Simulation summary

According to r2SCAN molecular dynamics, the recoil ejection of SF2 from the surface of F-modified monolayer MoS₂ (1.4 F/nm²) (SF₂ recoiling as a unit along the outward normal, bound to the surface by 3 S–Mo bonds, its S initially 1.35 Å below the uppermost atom, 1.40 nm² supercell at 0 K) (remark: not checked against measurements; may be off, as the trajectory didn't conserve energy well; the threshold for a recoil of one of its atoms alone could be quite different) has a critical recoil energy of 2.50 eV and an Eth(recoil)/E_removal(frozen atoms) of 0.88.